Computed values

Q: What does DFT-PBEsol give for volume diffusion of aluminum in copper (remark: the same calculation in r2SCAN missed its lab check)?
A: The E<sub>m</sub> of the substitutional Al–Cu vacancy pair is 0.78 eV.